First-principles data

Formula; Space group; System; experiment; Functional; Remark; Calculated widest gap near the Fermi level [eV]; Calculated gap between filled and empty levels [eV]
trigonal Bi₂Ge₂Te₅; -; neutral native Ge interstitial (Geᵢ), 36-atom simulation cell; -; LDA; -; 0.499; 0.000
Cd2Sn3O8; C2/m; neutral Sn-on-Cd antisite, 26-atom cell; -; PBE0@PBE; -; 2.038; 2.038
orthorhombic scandium indium nitride (ScInN₂); Pmm2; neutral In antisite on the Sc site (In_Sc) (site 3 of 3), 24-atom simulation cell; -; PBEsol; -; 1.414; 1.414
trigonal zinc sulfide (ZnS); P3m1; neutral vacancy on the Zn sublattice (V_Zn) (site 8 of 8), 48-atom simulation cell; undoped ZnS (phase not stated): band gap = 3.7 eV (0 K); PBE; doubtful: the moment doesn't fit the electron count, so bands are partly filled on this k-mesh; 1.732; 0.000